| Crystal | Symmetry | Case | Method | Remark | Surface formation energy [J/m2] | experiment |
|---|---|---|---|---|---|---|
| WMoN2 | P3m1 | (11-20) surface, 4.4 Å film | DFT (PBEsol) | - | 1.6 | - |
| rutile rhodium(IV) oxide | - | (100) face, slab thickness = 8.9 Å | DFT (PBE) | doubtful: it includes the strain energy of another functional's geometry | 1.4 | - |
| tetragonal niobium monophosphide | I41md | (110) face, slab thickness = 10.6 Å | LAK | doubtful: it includes the strain energy of another functional's geometry | 2.0 | - |
| monoclinic Au9HgSn2 | C2 | (100) face, slab thickness = 8.8 Å | DFT (r2SCAN) | doubtful: it includes the strain energy of another functional's geometry | 0.5 | - |
| orthorhombic GeO4Si | Cmmm | (010) face, slab thickness = 12.4 Å | vdW-DF-cx | - | 1.4 | - |
| InAlAsSb | R3m | (11-20) surface, 8.8 Å film | DFT (r2SCAN) | doubtful: it includes the strain energy of another functional's geometry | 0.6 | - |
| eta-AuSn4 | Ccce | (001) face, slab thickness = 6.6 Å | DFT (PBE) | - | 0.4 | - |
| trigonal BrClCuLi | P3m1 | (11-20) face, slab thickness = 11.6 Å | PET-OMAD-S (machine-learned potential) | - | 0.0 | - |
| trigonal CoIr2 | P-3m1 | (0001) face, slab thickness = 12.7 Å | MACE-MPA-0 (machine-learned potential) | - | 1.9 | - |
| orthorhombic NiPd | Pmmn | (100) face, slab thickness = 8.1 Å | PET-OMat-S (machine-learned potential) | - | 1.8 | - |
| B1 calcium monoselenide | - | (001) face, slab thickness = 11.8 Å | DFT (LDA) | doubtful: it includes the strain energy of another functional's geometry | 0.5 | - |
| orthorhombic MoSi6Ta2 | C222 | (001) face, slab thickness = 19.6 Å | DFT (PBE) | doubtful: it includes the strain energy of another functional's geometry | 2.2 | - |
| rhombohedral copper gallium ditelluride | R-3m | (11-20) face, slab thickness = 4.0 Å | DFT (PBEsol) | - | 0.4 | - |
| rhombohedral Al2AsSb | R3m | (11-20) face, slab thickness = 4.2 Å | WC | doubtful: it includes the strain energy of another functional's geometry | 0.5 | - |
| orthorhombic GeMn2Ru | Ama2 | (100) face, slab thickness = 6.1 Å | DFT (PBEsol) | - | 2.3 | - |
| cubic Cu4OS | P-43m | (110) face, slab thickness = 6.4 Å | MACE-MPA-0 (machine-learned potential) | - | 0.5 | - |
| orthorhombic CoFe | Cmmm | (010) face, slab thickness = 8.0 Å | EAM (force field) | - | 1.8 | - |
| Ga2Al2PAs3 | R3m | (11-20) surface, 5.9 Å film | DFT (LDA) | - | 0.9 | - |
| galena (lead sulphide) | - | (001) face, slab thickness = 8.8 Å | DFT (PBE) | doubtful: it includes the strain energy of another functional's geometry | 0.2 | - |
| dhcp copper | - | (0001) face, slab thickness = 4.2 Å | EAM (force field) | - | 1.2 | Cu (Fm-3m): mean surface energy = 1.7 J/m² (solid-vapor) |
| PdNiGeSi | Pmc21 | (010) surface, 5.9 Å film | DFT (LDA) | - | 1.9 | - |
| orthorhombic AgPbSn | Fmmm | (110) face, slab thickness = 9.9 Å | DFT (r2SCAN) | doubtful: it includes the strain energy of another functional's geometry | 0.5 | - |
| orthorhombic Mo2Ti | Fmmm | (001) face, slab thickness = 19.7 Å | EAM (force field) | - | 2.3 | - |
| rhombohedral C2MoSi | R3m | (11-20) face, slab thickness = 7.8 Å | DFT (PBE) | - | 1.8 | - |